amorphous SiO$_2$ with 4.1 OH per 100 Å² of surface, reaction OH* + Hthd → thd* + H2O (Hthd = 2,2,6,6-tetramethyl-3,5-heptanedione (enol)), 1.45 nm² cell | HSE06-D3(BJ)//r²SCAN+rVV10 (remark: r2SCAN+rVV10 missed its lab check on barriers; one patch of a glass that a learned potential made; the slab has a lower form) | ΔE‡ (from the adsorbed state): 1.32 eV | energy of the transition state with respect to the separated reactants: -0.03 eV
Si(001)-(2×1)-Cl surface, reaction PH3(g) + Cl* → PH2* + HCl(g) (exchange with a surface group; the two bonds swap partners) at a surface Si atom, 2.36 nm² cell | RPBE//r²SCAN+rVV10 (remark: not checked against measurements) | transition-state energy relative to the adsorbed state: 1.65 eV | E$_{TS}$ − E(separated reactants): 1.72 eV | reverse barrier from an intermediate: 0.08 eV